| Formula | Symmetry | Case | Functional | Remark | Result |
|---|---|---|---|---|---|
| Ti$_{3}$TaCo$_{8}$ | P$\bar{4}$m2 | titanium-site zirconium (ZrTi) (next to 12 Co, 2 Ta and 2 Ti), sublattice concentration 1/6 | DFT-PBEsol | - | density of states N(E) averaged over approximately E$_{F}$ ± 0.4 eV 1.380 states/eV per atom; spin polarization around the Fermi energy -4.19 %; maximum site-projected spin moment 0.136 μ_B |
| B2 cobalt monoaluminide | - | aluminum-site arsenic (AsAl), 25% As-doped | SCAN | - | density of states N(E) averaged over approximately E$_{F}$ ± 0.4 eV 0.268 states/eV per atom; spin polarization around the Fermi energy 41.76 %; total spin moment m$_{s}$ of the cell 2.646 μ_B; maximum site-projected spin moment 0.750 μ_B |
| fluorite-type CoSi2 | Fm-3m | - | DFT-PBEsol | - | density of states N(E) averaged over approximately E$_{F}$ ± 0.4 eV 0.372 states/eV per atom |
| NiCo$_{2}$Ge$_{2}$ | Pmma | germanium-site indium (InGe) (9-fold site), sublattice concentration 1/12 | SCAN+rVV10 | - | density of states N(E) averaged over approximately E$_{F}$ ± 0.4 eV 0.640 states/eV per atom |
| ZrAu$_{6}$Ag | C2/m | - | DFT (LDA) | - | density of states N(E) averaged over approximately E$_{F}$ ± 0.4 eV 0.395 states/eV per atom |
| TaSiC$_{2}$ | P$\bar{4}$m2 | - | MVS | - | density of states N(E) averaged over approximately E$_{F}$ ± 0.4 eV 0.241 states/eV per atom |
| Hf$_{3}$ZrPd$_{4}$Ge$_{4}$ | Cm | - | DFT-PBEsol | - | density of states N(E) averaged over approximately E$_{F}$ ± 0.4 eV 0.270 states/eV per atom; formation energy referenced to the P63mc phases of ZrPdGe and HfPdGe -0.624 meV per atom |
| Rh3Ga4 | R-3m | neutral Rh vacancy (11-fold site), 28-atom cell | DFT-PBEsol | - | density of states N(E) averaged over approximately E$_{F}$ ± 0.4 eV 0.415 states/eV per atom |
| HfTa$_{7}$C$_{8}$ | P2/m | neutral hafnium-on-tantalum antisite defect (HfTa) (site 1 of 5), 32-site supercell | DFT (LDA) | - | density of states N(E) averaged over approximately E$_{F}$ ± 0.4 eV 0.297 states/eV per atom |
| Sr$_{3}$FeSn$_{2}$O$_{9}$ | P$\bar{3}$m1 | - | DFT-PBEsol | - | density of states N(E) averaged over approximately E$_{F}$ ± 0.4 eV 0.275 states/eV per atom; spin polarization around the Fermi energy -35.65 %; maximum site-projected spin moment 3.110 μ_B |
| PtPdCuSn | I$\bar{4}$m2 | platinum-site manganese (MnPt), sublattice concentration 1/8 | DFT-PBEsol | - | density of states N(E) averaged over approximately E$_{F}$ ± 0.4 eV 0.387 states/eV per atom; spin polarization around the Fermi energy -5.63 %; total spin moment m$_{s}$ of the cell 2.443 μ_B; maximum site-projected spin moment 3.134 μ_B |
| IrNiCu$_{2}$Al$_{4}$ | Cmm2 | iridium-site platinum (PtIr), sublattice concentration 1/4 | DFT-r2SCAN | - | density of states N(E) averaged over approximately E$_{F}$ ± 0.4 eV 0.264 states/eV per atom |
| Ba$_{2}$PdAg$_{3}$Sb$_{4}$ | P$\bar{4}$m2 | - | r2SCAN+SOC | - | density of states N(E) averaged over approximately E$_{F}$ ± 0.4 eV 0.409 states/eV per atom |
| Ca2Pt3CuGa4 | P-4m2 | - | optB88-vdW | - | density of states N(E) averaged over approximately E$_{F}$ ± 0.4 eV 0.487 states/eV per atom |
| K2IrO4 | C2/m | neutral O vacancy (next to 1 Ir), 28-atom cell | DFT-HSE06 | - | density of states N(E) averaged over approximately E$_{F}$ ± 0.4 eV 0.108 states/eV per atom; spin polarization around the Fermi energy 94.09 %; total spin moment m$_{s}$ of the cell 6 μ_B |
| SrCa$_{2}$YSe$_{4}$ | P2/m | neutral strontium vacancy (VSr), 32-site supercell | DFT-r2SCAN | - | density of states N(E) averaged over approximately E$_{F}$ ± 0.4 eV 0.206 states/eV per atom |
| Pd$_{2}$AgSn | P4/mmm | palladium-site gold (AuPd) (next to 8 Pd and 4 Sn), sublattice concentration 1/16 | DFT-HSE06 | - | density of states N(E) averaged over approximately E$_{F}$ ± 0.4 eV 0.406 states/eV per atom |
| Ru$_{3}$Co$_{5}$Si$_{8}$ | R3 | cobalt-site platinum (PtCo) (next to 7 Si), sublattice concentration 1/10 | DFT-r2SCAN | doubtful: the average over energy may be far from the value at the Fermi level itself, and can even change the other way | density of states N(E) averaged over approximately E$_{F}$ ± 0.4 eV 0.332 states/eV per atom |
| titanium disilicide | P3$_{2}$12 | titanium-site germanium (GeTi), sublattice concentration 1/9 | DFT-PBEsol | - | density of states N(E) averaged over approximately E$_{F}$ ± 0.4 eV 0.417 states/eV per atom |
| MoPt$_{3}$ | P4/mmm | - | DFT (LDA) | - | density of states N(E) averaged over approximately E$_{F}$ ± 0.4 eV 0.830 states/eV per atom |
| Ti$_{7}$CN$_{6}$ | C2/m | neutral nitrogen vacancy (VN) (site 1 of 3), 42-site supercell | SG4 | - | density of states N(E) averaged over approximately E$_{F}$ ± 0.4 eV 0.400 states/eV per atom |
| ZrAu3 | Pmmn | neutral Au interstitial, 32-atom cell | DFT-r2SCAN | - | density of states N(E) averaged over approximately E$_{F}$ ± 0.4 eV 0.387 states/eV per atom |
| quadruple perovskite EuCu$_{3}$Mn$_{4}$O$_{12}$ | - | manganese-site iron (FeMn), sublattice concentration 1/8 | MS1 | not the ground state | density of states N(E) averaged over approximately E$_{F}$ ± 0.4 eV 0.368 states/eV per atom; spin polarization around the Fermi energy 47.69 %; total spin moment m$_{s}$ of the cell 40.83 μ_B; maximum site-projected spin moment 6.144 μ_B |
| TaNiSi | Pnma | neutral silicon-on-nickel antisite defect (SiNi), 24-site supercell | DFT-PBEsol | - | density of states N(E) averaged over approximately E$_{F}$ ± 0.4 eV 0.430 states/eV per atom |